Calculations on Sr<sub>4</sub>Au<sub>5</sub>Zn<sub>2</sub> [P2/m] with r²SCAN yield a distance between nearest zinc atoms of 2.45 Å, a nearest-neighbour bond length d(Au–Zn) of 2.54 Å, a distance between nearest gold atoms of 2.76 Å and a nearest-neighbour bond length d(Sr–Au) of 3.18 Å.
Calculations on Tm<sub>2</sub>CdGe<sub>2</sub> [P4/mbm] with r²SCAN yield a number of electrons in occupied 5d states per Tm atom of 2.3, an occupied Tm 5d band center relative to the Fermi level of -2.58 eV, a number of electrons in occupied 4d states per Cd atom of 9.9, an occupied Cd 4d band center relative to the Fermi level of -9.32 eV, a number of electrons in occupied 4s states per Ge atom of 1.3 and an occupied Ge 4s band center relative to the Fermi level of -9.14 eV.
With r²SCAN, we obtain for La<sub>7</sub>Ru<sub>2</sub>Sn<sub>2</sub> [Imm2] a number of electrons in occupied 5s states per Sn atom of 1.3, an occupied Sn 5s band center relative to the Fermi level of -7.06 eV, a number of electrons in occupied 5p states per Sn atom of 2.9 and an occupied Sn 5p band center relative to the Fermi level of -1.69 eV.
Calculations on V<sub>3</sub>Se<sub>4</sub> [P6<sub>3</sub>/m] with r²SCAN yield a mean V Bader volume of 10.7 Å3 and a mean Se Bader volume of 27.5 Å3.